{"formula": "α-cristobalite SiO2(101) with 4.9 single silanols per nm²", "case": "reaction O-Hf(OMe)3* + H2O + H2O → O-Hf(OH)(OMe)2* + MeOH + H2O (co-reactant's ligand exchange; following O-H* + Hf(OMe)4 → O-Hf(OMe)3* + MeOH; the grafted Hf is bonded to one O and one OH of the surface), 1.63 nm² cell", "xc": "r2SCAN+rVV10", "remark": "not checked against measurements", "energy of co-adsorbing both molecules ahead of reaction (negative when bound) [eV]": -1.91, "E(separated products) − E(separated reactants) [eV]": 0.03, "E_rxn with the gaseous product still adsorbed, relative to the separated reactants [eV]": -1.54, "energy cost of releasing both volatile products from the surface into the gas phase [eV]": 1.57}
{"formula": "Si(110), with one H on each top Si atom", "case": "etch step (*Si)(*SiH)SiF2 + HF(g) + H2O(g) → (*SiH)SiF3 + *SiH + H2O(g) (HF breaking the Si-Si back bond, with H2O as the proton's relay; once the site has reacted with 1 HF), 1.25 nm² cell", "xc": "HSE06-D3(BJ)//r2SCAN+rVV10", "remark": "not checked against measurements", "simultaneous adsorption energy of both reactant molecules (below zero when bound) [eV]": -0.81, "net energy change from isolated reactants to isolated products [eV]": -1.75, "energy of reaction from infinitely separated reactants to surface-bound products prior to desorption [eV]": -1.74, "desorption energy of the gas-phase product [eV]": -0.01}